| crystal | space group | system | method | remark | result | expt. |
|---|---|---|---|---|---|---|
| IrCu | R-3m | - | DFT (PBEsol) | - | DOS near E<sub>F</sub> (about ±0.2 eV) 1.168 states/eV per atom; avg. Fermi velocity v<sub>F</sub> 3.659 10⁵ m/s | - |
| ordered ZrGa<sub>1.5</sub>Al<sub>1.5</sub> | I-4m2 | (001) biaxial strain, ε = +1.6% | DFT (PBE) | - | DOS near E<sub>F</sub> (about ±0.2 eV) 0.279 states/eV per atom | - |
| Sc2ZrAs2S2 | Pmmm | +3% biaxial strain in the (010) plane | DFT (PBE) | - | DOS near E<sub>F</sub> (about ±0.2 eV) 0.407 states/eV per atom | - |
| Hf<sub>2</sub>Mo<sub>3</sub>N<sub>5</sub> | R-3m | - | DFT (PBEsol) | doubtful | DOS near E<sub>F</sub> (about ±0.2 eV) 0.564 states/eV per atom | - |
| Fe<sub>3</sub>CoB<sub>4</sub> | Pm | +3% [010] uniaxial strain | RPBE | - | DOS near E<sub>F</sub> (about ±0.2 eV) 0.700 states/eV per atom; spin polarisation near the Fermi level -70.42 %; maximum local spin moment 1.314 μB | - |
| NiAgCu<sub>2</sub> | P2<sub>1</sub>/m | - | DFT (PBEsol) | - | DOS near E<sub>F</sub> (about ±0.2 eV) 0.522 states/eV per atom | - |
| TaNb<sub>4</sub>CN<sub>4</sub> | P3m1 | under +6.75% shear between [11-20] and [0001] | DFT (PBE) | - | DOS near E<sub>F</sub> (about ±0.2 eV) 0.299 states/eV per atom; strain energy 28.44 meV/atom; shearing stress 12.05 GPa | - |
| CrVS4 | P-6m2 | - | LDA (VWN) | - | DOS near E<sub>F</sub> (about ±0.2 eV) 0.502 states/eV per atom; maximum local spin moment 0.000 μB | - |
| Ba<sub>3</sub>Al<sub>2</sub>Sn<sub>2</sub> | Immm | - | rVV10 | - | DOS near E<sub>F</sub> (about ±0.2 eV) 0.387 states/eV per atom | - |
| Pb<sub>2</sub>Si | Imm2 | -1.5% [100] uniaxial strain | DFT (r2SCAN) | - | DOS near E<sub>F</sub> (about ±0.2 eV) 0.170 states/eV per atom; strain energy 1.081 meV/atom; stress along the uniaxial loading direction (positive for tension) -0.559 GPa | - |
| Ni2InSb | Pmma | +1% uniaxial strain along [001] | DFT (PBE) | - | DOS near E<sub>F</sub> (about ±0.2 eV) 0.465 states/eV per atom; strain energy 0.614 meV/atom; stress along the uniaxial loading direction (positive for tension) 1.021 GPa | - |
| MnFe<sub>2</sub>Co | P2/m | (001) in-plane biaxial strain of +2%, no out-of-plane cell relaxation | DFT (PBE) | - | DOS near E<sub>F</sub> (about ±0.2 eV) 1.123 states/eV per atom; spin polarisation near the Fermi level 39.83 %; maximum local spin moment 2.378 μB; strain energy 10.19 meV/atom; average in-plane stress (tensile positive) 6.869 GPa | - |
| Sr4Bi2PN | Amm2 | - | r²SCAN+SOC | doubtful | DOS near E<sub>F</sub> (about ±0.2 eV) 0.300 states/eV per atom | - |
| NbMoN<sub>2</sub> | P-3m1 | -4.5% [0001] uniaxial strain | rSCAN | - | DOS near E<sub>F</sub> (about ±0.2 eV) 0.388 states/eV per atom; avg. Fermi velocity v<sub>F</sub> 6.009 10⁵ m/s | - |
| iron | Fm-3m | - | DFT (r2SCAN) | - | DOS near E<sub>F</sub> (about ±0.2 eV) 0.816 states/eV per atom; avg. Fermi velocity v<sub>F</sub> 4.368 10⁵ m/s; spin polarisation near the Fermi level -68.04 % | - |
| ScPd3 | Pm-3m | on the lattice of LaPd3 | DFT (PBE) | - | DOS near E<sub>F</sub> (about ±0.2 eV) 0.617 states/eV per atom; avg. Fermi velocity v<sub>F</sub> 3.846 10⁵ m/s; G<sub>VRH</sub> 32.82 GPa; Young's modulus E in the Hill approximation 82.78 GPa; elastic tensor component C<sub>11</sub> 89.30 GPa; elastic tensor component C<sub>12</sub> 42.08 GPa | - |
| A15 trivanadium silicide | Pm-3n | - | DFT (PBEsol) | - | DOS near E<sub>F</sub> (about ±0.2 eV) 1.491 states/eV per atom | - |
| Hf3CN2 | P-3m1 | - | DFT (PBEsol) | - | DOS near E<sub>F</sub> (about ±0.2 eV) 0.258 states/eV per atom | - |
| NbWO<sub>4</sub> | - | ultrathin sheet | DFT (PBE) | - | DOS near E<sub>F</sub> (about ±0.2 eV) 0.332 states/eV per atom | - |
| aluminum diboride | P6/mmm | (0001) biaxial strain, ε = -4.5% | AM05 | - | DOS near E<sub>F</sub> (about ±0.2 eV) 0.125 states/eV per atom | - |
| copper | I4/mmm | - | DFT (LDA) | - | DOS near E<sub>F</sub> (about ±0.2 eV) 0.298 states/eV per atom; avg. Fermi velocity v<sub>F</sub> 11.02 10⁵ m/s | - |
| SnPb<sub>3</sub> | Fm-3m | - | DFT (PBE) | - | DOS near E<sub>F</sub> (about ±0.2 eV) 0.564 states/eV per atom | - |
| Mn<sub>3</sub>AlC | Pm-3m | under 2.5 GPa | DFT (r2SCAN) | - | DOS near E<sub>F</sub> (about ±0.2 eV) 0.557 states/eV per atom; spin polarisation near the Fermi level -36.60 %; maximum local spin moment 3.174 μB | Mn3AlC (perovskite type, Pm-3m) at ambient pressure: ordered moment = 1.25 μB (for Mn) |
| PdAuSn<sub>8</sub> | C222 | (010) biaxial strain, ε = -0.8% | rSCAN | - | DOS near E<sub>F</sub> (about ±0.2 eV) 0.367 states/eV per atom; average in-plane stress (tensile positive) -0.685 GPa | - |
| Sr2MnCoO6 | P4/mmm | -2.4% biaxial strain in the (100) plane | DFT (LDA) | - | DOS near E<sub>F</sub> (about ±0.2 eV) 0.681 states/eV per atom; spin polarisation near the Fermi level 10.56 %; maximum local spin moment 2.101 μB; strain energy 12.66 meV/atom; average in-plane stress (tensile positive) -7.991 GPa | - |
| AlIr | R-3m | fixed AlCu cell | DFT (r2SCAN) | - | DOS near E<sub>F</sub> (about ±0.2 eV) 0.423 states/eV per atom; avg. Fermi velocity v<sub>F</sub> 8.230 10⁵ m/s | - |
| MoReS<sub>2</sub>Se<sub>2</sub> | P-6m2 | - | DFT (r2SCAN) | - | DOS near E<sub>F</sub> (about ±0.2 eV) 0.339 states/eV per atom; spin polarisation near the Fermi level 55.22 %; maximum local spin moment 0.645 μB | - |
| SnNiPF | P4/mmm | at 12 GPa | DFT (PBE) | - | DOS near E<sub>F</sub> (about ±0.2 eV) 0.838 states/eV per atom; avg. Fermi velocity v<sub>F</sub> 2.658 10⁵ m/s; spin polarisation near the Fermi level -76.10 %; maximum local spin moment 0.620 μB | - |
| CsCl-type SrCd | - | - | PBE+D3 | - | DOS near E<sub>F</sub> (about ±0.2 eV) 0.707 states/eV per atom; avg. Fermi velocity v<sub>F</sub> 5.812 10⁵ m/s; G<sub>VRH</sub> 14.51 GPa; Young's modulus E in the Hill approximation 36.04 GPa; elastic tensor component C<sub>11</sub> 37.01 GPa; elastic tensor component C<sub>12</sub> 16.44 GPa | - |
| Ba<sub>2</sub>TiTaO<sub>6</sub> | P4/mmm | - | revPBE | - | DOS near E<sub>F</sub> (about ±0.2 eV) 0.248 states/eV per atom | - |
| alpha-Ti | P63/mmc | +2.4% biaxial strain in the (0001) plane, other dimensions held | DFT (LDA) | - | DOS near E<sub>F</sub> (about ±0.2 eV) 1.097 states/eV per atom; strain energy 16.38 meV/atom; average in-plane stress (tensile positive) 6.365 GPa | - |
| D022 tantalum trialuminide | - | - | DFT (PBE) | - | DOS near E<sub>F</sub> (about ±0.2 eV) 0.155 states/eV per atom; avg. Fermi velocity v<sub>F</sub> 3.497 10⁵ m/s | - |